Calculated properties

formula  space group  observed  theory  remark  result
Na3Y3ThTe8  R-3m  -  r²SCAN+rVV10  -  energy above hull 19 meV/atom; cohesive energy 4.38 eV/atom; density 5.29 g/cm³; formation energy with spin-orbit coupling -1.522 eV/atom
rhombohedral As4Te3  #166  -  r²SCAN+rVV10  -  nearest neighbours (As–As) 2.61 Å; nearest neighbours (As–Te) 2.81 Å
Hf4Co3Rh  R-3m  -  r2SCAN  -  shear modulus 79.0 GPa; Young's modulus 204 GPa; Poisson ratio 0.29; density 12.6 g/cm³; hydrostatic bulk modulus 161 GPa; universal anisotropy index 0.00
monoclinic Cu2KCs3As2  #6  -  r²SCAN+rVV10 shifted to the HSE06 gap  -  refractive index at 589 nm (at 27° from a) 2.65; refractive index at 589 nm (at 47° from c) 3.04; refractive index at 589 nm (along b) 3.42
monoclinic SnNp2Rb2Se6  #12  -  r²SCAN+rVV10  -  electron mass (along b) 39 m_e
Pt12Si5  P4/n  -  r2SCAN  -  volume 15 Å³ per atom
hexagonal Ti3SiN2  #194  -  r2SCAN  -  reflectance (450 nm) 53 %; reflectance (550 nm) 61 %; reflectance (633 nm) 68 %; reflectance (650 nm) 69 %
monoclinic Al4Zn2Y3  #12  -  r2SCAN  -  field gradient Vzz (Zn) 5.12 ×10²¹ V/m²; field gradient's asymmetry (Zn) 0.15; quadrupole coupling size (Zn) 15.1 MHz; highest NQR line (Zn) 4.51 MHz
orthorhombic Au3YLa2  #65  -  r2SCAN  -  resistivity times mean free path along worst axis 17.4 ×10⁻¹⁶ Ω m²
triclinic Li4V3C6O18  #2  -  r²SCAN+U  -  electrons per atom (filled shells, V 3d) 3.2; band centre from the Fermi level (filled shells, V 3d) -2.51 eV; electrons per atom (filled shells, C 2p) 1.4; band centre from the Fermi level (filled shells, C 2p) -8.73 eV; electrons per atom (filled shells, O 2p) 4.8; band centre from the Fermi level (filled shells, O 2p) -5.91 eV
monoclinic Zn2Ag3Pd4  #12  -  r2SCAN  -  electrons per atom (filled shells, Pd 4d) 9.5; band centre from the Fermi level (filled shells, Pd 4d) -2.56 eV; electrons per atom (filled shells, Ag 4d) 9.8; band centre from the Fermi level (filled shells, Ag 4d) -4.82 eV; electrons per atom (filled shells, Zn 3d) 10; band centre from the Fermi level (filled shells, Zn 3d) -7.28 eV
triclinic Os2Y3O10  #2  -  r2SCAN  -  net magnetic moment 0.1 μB per atom
Y3Cu2  Cmmm  -  r2SCAN  -  colour CIELAB (L*) 77; colour CIELAB (a*) 1; colour CIELAB (b*) 7; colour CIELAB (C*) 7
triclinic C28H18Eu2N4O16S2  #2  -  r²SCAN+rVV10  -  electrons per atom (filled shells, S 3p) 1.4; band centre from the Fermi level (filled shells, S 3p) -6.91 eV
monoclinic MoNbCrO6  #15  -  r²SCAN+U  -  net magnetic moment 0.6 μB per atom
tetragonal CuTlCl2F  #140  -  HSE06  -  theoretical band gap 2.2 eV
monoclinic AgBa3Si2O8  #12  -  r2SCAN  -  mean Bader charge (Ag) 1.03 e; mean Bader charge (Ba) 1.62 e; mean Bader charge (Si) 3.28 e; mean Bader charge (O) -1.56 e
tetragonal In4AgPt3Sr2  #115  -  r2SCAN  -  theoretical band gap 0.0 eV
tetragonal SnPt4Sr2As3  #115  -  r2SCAN  -  interband ε2 (3 eV) 7.9; interband ε2 (5 eV) 6.9
SrZnSn(PO4)2  P-1  -  r²SCAN shifted to the HSE06 gap  -  refractive index at 589 nm (at 33° from b) 1.77; refractive index at 589 nm (at 14° from c) 1.79; refractive index at 589 nm (at 32° from a) 1.83
orthorhombic Al5ZnNi6  #65  -  r2SCAN  -  colour CIELAB (L*) 67; colour CIELAB (a*) 6; colour CIELAB (b*) -2; colour CIELAB (C*) 7
cubic AgNa3Br4  #221  -  r²SCAN+rVV10 shifted to the HSE06 gap  -  onset of direct absorption at 10 per μm 4.61 eV; direct absorption at 589 nm 0.00 per μm; efficiency of an ideal solar cell 0.5 μm thick by direct absorption 0.0 %
tetragonal Pt2Ir  #139  -  r2SCAN  -  permittivity at 633 nm (ε1) -25; permittivity at 633 nm (ε2) 26
rhombohedral SnGa2CaO6  #146  -  r²SCAN shifted to the HSE06 gap  -  refractive index at long wavelengths 1.93; electronic permittivity 3.72; refractive index at 589 nm 1.97; birefringence at long wavelengths 0.040; birefringence at 589 nm 0.041; Abbe number 36
monoclinic Al7Mn5Zr  #8  -  r2SCAN  metallic, and in good metals electrons carry most of the heat  bulk over shear modulus 1.29; longitudinal sound speed 6.44 km/s; transverse sound speed 3.98 km/s; mean sound speed 4.39 km/s; Debye temperature 531 K; minimum lattice thermal conductivity 1.3 W/(m K)
hexagonal BaO  #194  BaO (Fm-3m): band gap 3.8 eV  r²SCAN with spin–orbit coupling  -  r2SCAN gap with the coupling 2.69 eV
tetragonal Ag2Mg4Y  #136  -  r2SCAN  -  interband ε2 (3 eV) 7.0; interband ε2 (5 eV) 2.9
TaFeNi14  P4/mmm  -  r2SCAN  -  sizes of spin moments (with spin-orbit coupling, Fe) 3.28 μB; net spin moment (with spin-orbit coupling) 10.65 μB per formula unit
hexagonal Ag2Nb2P6O21  #176  -  r2SCAN  -  electron density of states mass 2.1 m_e; effective density of conduction states at 300 K 7.5e+19 per cm³; distance to the next conduction band 0.00 eV; hole density of states mass 33 m_e; effective density of valence states at 300 K 4.8e+21 per cm³; distance to the next valence band 0.00 eV
tetragonal CuPd3La2P4  #115  -  r2SCAN  -  plasma frequency 3.38 eV; rms Fermi velocity 5.43 ×10⁵ m/s; resistivity times mean free path 24.9 ×10⁻¹⁶ Ω m²; lowest plasma frequency 2.45 eV; highest plasma frequency 3.75 eV; resistivity times mean free path along best axis 20.3 ×10⁻¹⁶ Ω m²
Zr3Ni4Bi2Sb2  I-42m  -  r2SCAN  -  distance to the next valence band 0.02 eV
hexagonal In4Ir2Sc3  #174  -  r2SCAN  -  shear modulus 49.3 GPa; Young's modulus 127 GPa; Poisson ratio 0.29; density 9.00 g/cm³; hydrostatic bulk modulus 95.0 GPa; universal anisotropy index 0.65